Simulation summary

With r2SCAN meta-GGA, we obtain for orthorhombic Rb₃GdO₃ (Cmce) a theoretical band gap Eg of 2.73 eV.